Simulation summary

When the GeSc2Te4(1 0 0) surface (I-4m2, tetragonal) (film 8.9 angstroms in thickness) is calculated with HSE06 hybrid DFT, the VBM depth below vacuum is 5.07 eV.